Calculated properties

Q: What does LAK on r²SCAN geometries give for a Zn atom (bonded to 4 O; 3.10 Å from the defect) at interstitial H (charge -1; as a hydroxyl; nearest metals Zn at 2.5 Å, In at 2.7 Å, In at 2.7 Å, Zn at 3.1 Å and In at 3.3 Å) in low-density a-InGaZnO4 (ρ = 5.24 g/cm³) (remark: such values missed their lab check; a learned potential made the glass; it may ionize in a larger cell; metals trap two of the electrons, and in HSE06 such forms are almost never as stable as charge +1; includes a lasting rearrangement of the glass)?
A: The quadrupole coupling C_Q of ⁶⁷Zn is 22.5 MHz.